First-principles data

Q: What does DFT (r2SCAN) give for Zr2Cu2Sn in No. 65?
A: The bulk modulus is 122 GPa.

Q: What does DFT (r2SCAN) give for In2SnO5 in Pnma?
A: The bulk modulus is 178 GPa.

Q: What does DFT (r2SCAN) give for HfTi3As2 in No. 107?
A: The bulk modulus is 148 GPa.

Q: What does DFT (r2SCAN) give for CaLa2SnC in No. 123?
A: The bulk modulus is 61 GPa.

Q: What does DFT (r2SCAN) give for Rb2AgRhF6 in Fm-3m?
A: The bulk modulus is 57 GPa.

Q: What does r2SCAN+U give for Ba2CoF6 in Cmce?
A: The bulk modulus is 67 GPa.

Q: What does DFT (r2SCAN) give for Mn2FeNiN in No. 123?
A: The bulk modulus is 169 GPa.

Task: estimate the r2SCAN+rVV10 result for Ca3MgSe4 in No. 123.
Answer: bulk modulus 56 GPa